Calculated properties

rev-vdW-DF2 gives Al(acac)Cl2 on the Al/Ni-terminated NiAl(110) surface (acac: acetylacetonate) a longest intra-adsorbate C-O bond length of 1.32 Å and a longest intra-adsorbate Al-Cl bond length of 2.47 Å.
rev-vdW-DF2 predicts that Ti(CH3CH(CH3)OH)(CH3CH(CH3)O)(NH2) adsorbed on N/Ti-terminated TiN(100) has a longest intra-adsorbate C-O bond length of 1.47 Å and a Ti–N bond length in the adsorbate of 2.07 Å.
rev-vdW-DF2 gives Ti(CH3CH(CH3)O)3(CH3C(CH3)O) adsorbed on Al-terminated Al3Ti(110) a longest intra-adsorbate C-O bond length of 1.50 Å.
rev-vdW-DF2 gives Rh(acac)(CO) adsorbed on Al/Rh-terminated RhAl(110) (acac: acetylacetonate) a longest intra-adsorbate C-O bond length of 1.28 Å and a Rh–C bond length in the adsorbate of 1.98 Å.